| formula | symmetry | system | method | VBM depth below vacuum [eV] |
|---|---|---|---|---|
| calcium titanium nitride (CaTiN2) | Pmmn, No. 59 | (100)-oriented surface, 5.4 Å thick | r2SCAN+rVV10 | 3.75 |
| Ba2NH | P-3m1 | (11-20) surface, 3.9 Å film | LDA | 2.08 |